Calculated properties

C2CoGd (Cc) by PBEsol => mean C NN distance 1.384 Å